According to Boltzmann equation in PET-MAD, on a structure that the potential relaxed and DFT didn't, NaCuPdO2 (space group Pnma) (temperature: 300) has a share of the lattice thermal conductivity that is tunnelling between modes at 300 K by the Boltzmann equation in a learned potential of 3.00 %, a share of the heat-carrying phonons' scattering that is by four-phonon collisions at 300 K by the Boltzmann equation in a learned potential of 14.0 %, a free path beyond which half of the heat is carried at 300 K by the Boltzmann equation in a learned potential of 16.7 nm, a lattice thermal conductivity along a at 300 K by the Boltzmann equation in a learned potential of 4.76 W/(m K), a lattice thermal conductivity along b at 300 K by the Boltzmann equation in a learned potential of 14.63 W/(m K) and a lattice thermal conductivity along c at 300 K by the Boltzmann equation in a learned potential of 2.26 W/(m K). At the r²SCAN level, TiBeSi (space group P6_3/mmc) shows a resistivity at 300 K of a square wire 8 nm wide in r2SCAN of 29.0 μΩ cm. According to Meep, on r2SCAN, La4Al4Ge6Si12O13 (space group Immm) (gap: own, wavelength: 365, period: 100, width: 30, height: 150) has a wire-grid extinction ratio at 365 nm of 32.1 dB and a wire-grid transmittance at 365 nm of 61 %. According to r²SCAN, CdZnSi2As4 (space group I-4) has a bulk modulus of 72 GPa. According to Boltzmann equation in PET-MAD, on a structure that the potential relaxed and DFT didn't, ZrSnO4 (space group I-4m2) (temperature: 300) has a share of the lattice thermal conductivity that is tunnelling between modes at 300 K by the Boltzmann equation in a learned potential of 1.55 %, a share of the heat-carrying phonons' scattering that is by four-phonon collisions at 300 K by the Boltzmann equation in a learned potential of 5.6 %, a free path beyond which half of the heat is carried at 300 K by the Boltzmann equation in a learned potential of 44.0 nm, a lattice thermal conductivity along a at 300 K by the Boltzmann equation in a learned potential of 23.11 W/(m K), a lattice thermal conductivity along b at 300 K by the Boltzmann equation in a learned potential of 23.11 W/(m K) and a lattice thermal conductivity along c at 300 K by the Boltzmann equation in a learned potential of 11.35 W/(m K). At the r²SCAN level, TiW8Bi (space group I4/mmm) (no spin) shows a volume of 17.8 Å³ per atom. At the DD-r2SCANH with spin-orbit coupling level, Pb4Hf3TiO12 (space group R3) shows a calculated band gap of 4.17 eV. At the r2SCAN+rVV10 level, Y4N3S (space group R-3m) shows a least plasma energy over polarisations of 2.26 eV, a ratio of the second-greatest to the greatest of the three principal plasma energies of 1, a share of sunlight that a flat surface absorbs of 57 %, a transmittance of daylight through a film 10 nm thick of 94 %, a plasmonic quality −ε1/ε2 at 1064 nm of 1.69 and a reflectance at 1064 nm of 77 %. At the r2SCAN+rVV10 level, Rb2GeBr6 (space group Fm-3m) shows a volume of 31.1 Å³ per atom. At the r²SCAN level, DyCuZnSi2 (space group I-4m2) (remark: 4f moments left out) shows a net moment of 0.00 μB per atom. According to r²SCAN, Mg2Zr7O16 (12-2) (space group P-1) has a surface energy of 1.07 J/m². According to TASK, YAuO2 (space group R-3m) has a calculated excess of the least direct gap over the band gap in TASK of 0.02 eV. At the r²SCAN level, ScZr2C3 (space group P-3m1) shows a net moment of 0.00 μB per atom. According to r²SCAN, Bi2PtAuO7 (011) (space group Imma) has a surface energy of 0.56 J/m². At the r²SCAN level, BaReOs3Si4 (space group Cm) shows an energy of formation of -0.39 eV per atom. At the r²SCAN level, Mn7Co (space group Im-3m) shows a largest atomic moment of 3.71 μB, a magnetisation of 0.59 T, a size of the spin polarisation at Fermi level of 18 % and a lead of parallel spins over the best other order of -198 meV per magnetic atom.